DFT results

Formula, Case, Functional, Remark, Decimal log of the ratio of uptake rates on oxidized Mo and on SiO2 at 150 °C
amorphous MoO3 with 4.1 OH per nm² (a model of molybdenum's native oxide) versus amorphous SiO2 with 4.1 OH per nm², "initial uptake of tricarbonyl(trimethylenemethane)ruthenium after the inhibitor 3-hexyne (100 Pa; a layer with a one-molecule gap in each cell wherever it stays), precursor at 10 Pa", transition-state theory on HSE06-D3(BJ)//r²SCAN+rVV10 (no better than guessing on published processes), "r2SCAN+rVV10 missed its lab check on sticking probabilities; first steps on ideal surfaces, not a film's selectivity; one patch of a glass that a learned potential made; the reference surface relaxed to a lower form; the slab has a lower form; this approach missed its lab check on selectivity; uptake on oxidised Mo is rough", 2.9